Simulation summary

compound & functional & remark & terrace site-to-site jump frequency per path at 25 °C [s⁻¹] & terrace site-to-site jump frequency per path at 100 °C [s⁻¹] \\
\hline
single Mn adatom at a square-microfacet (A-type) step on the Rh(111) surface & transition-state theory on r2SCAN+rVV10 with PBEsol's prefactor & this method missed its lab check on barriers; the slab's magnetism may be an artefact & 2.9e+10 & 7e+10 \\